1. TaFeGa in Imma: r²SCAN net magnetic moment μ 0.76 μB per atom
2. Cu2HgMnSe4 in I-42m: r²SCAN net magnetic moment μ 0.38 μB per atom
3. Pd5Ag in Cmmm: r²SCAN net magnetic moment μ 0.16 μB per atom
4. BaSrCu3AmO7 in Pmm2: r²SCAN net magnetic moment μ 0.00 μB per atom
5. Ba2TaS4 in I4/mmm: r²SCAN+rVV10 net magnetic moment μ 0.00 μB per atom
6. Ca2CuTeO6 in P21/c: r²SCAN net magnetic moment μ 0.00 μB per atom
7. Y2Ta4Al3C3 in C2/c: r²SCAN net magnetic moment μ 0.06 μB per atom
8. LiNi4Cd in F-43m: r²SCAN net magnetic moment μ 0.28 μB per atom
9. KCuPuSe3 in Cmcm: r²SCAN+rVV10 net magnetic moment μ 0.00 μB per atom
10. MnTi4N5 in I4/m: r²SCAN net magnetic moment μ 0.00 μB per atom
11. Ge2VO6 in C2/c: r²SCAN+U net magnetic moment μ 0.11 μB per atom
12. CrFe4Co in P4/mmm: r²SCAN net magnetic moment μ 1.91 μB per atom
13. Ti3Zn2Al2 in Immm: r²SCAN net magnetic moment μ 0.00 μB per atom
14. Cd2MnSbO6 in C2/m: r²SCAN+U net magnetic moment μ 0.00 μB per atom
15. MnNi12Ga3 in P4/mmm: r²SCAN net magnetic moment μ 0.52 μB per atom
16. NiRh2Se4 in Fd-3m: r²SCAN net magnetic moment μ 0.00 μB per atom
17. Sc2MnCu3 in P63/mmc: r²SCAN net magnetic moment μ 0.00 μB per atom
18. Zn2Mn(AsO4)2 in P-1: r²SCAN+U net magnetic moment μ 0.00 μB per atom
19. TlNiAtO6 in P312: r²SCAN+U net magnetic moment μ 0.22 μB per atom
20. Eu2BiNbO6 in C2/m: r²SCAN net magnetic moment μ 1.40 μB per atom
21. RbSr2US5 in Immm: r²SCAN+rVV10 net magnetic moment μ 0.00 μB per atom
22. Fe3Ni in P4/mmm: r²SCAN net magnetic moment μ 2.26 μB per atom
23. La2NiPt4Si3 in P-4m2: r²SCAN net magnetic moment μ 0.04 μB per atom
24. RbPbMoF6 in Imma: r²SCAN+U net magnetic moment μ 0.33 μB per atom